Cu2HgSiSe2Te2 (space group Fmm2), (110) surface, 8.9 Å film
functional: HISS
remark: doubtful: this k-mesh is coarse for a metal
work function: 5.65 eV

BiCsN (space group #12), (010) surface plane, t_film = 8.1 Å
functional: vdW-DF3-opt2
work function: 2.65 eV

SrCaSi4 (space group I-4m2), (100) surface, 4.3 Å film
functional: r2SCAN+SOC
work function: 3.19 eV

Ga3PdMg2 (space group #194), (10-10) surface plane, t_film = 13.6 Å
functional: r2SCAN
work function: 3.90 eV

AlAu2, (110) film, ≈10-Å-thick layer
functional: SCAN+rVV10
work function: 4.83 eV

AgPtLa2Mg4 (space group #38), (110) surface plane, t_film = 3.9 Å
functional: SCAN+rVV10
work function: 2.96 eV

Nb2Au (space group P4/nmm), (100) surface, 6.7 Å film
functional: HSE06
work function: 3.71 eV

disodium hexachloropalladate, point defect V_Na^× in a sheet, 36-atom supercell
functional: r2SCAN
remark: doubtful
work function: 8.03 eV

Au2RhSc (space group #139), (100) surface plane, t_film = 9.7 Å
functional: r2SCAN+SOC
work function: 4.43 eV

Sn2Ag2La (space group #139), (100) surface plane, t_film = 4.5 Å
functional: r2SCAN+SOC
work function: 4.07 eV

Ni2ScSb (space group #225), (110) surface plane, t_film = 8.7 Å
functional: r2SCAN
work function: 3.74 eV

SnIr2U2 (space group #127), (100) surface plane, t_film = 11.4 Å
functional: PBEsol+SOC
remark: doubtful
work function: 3.30 eV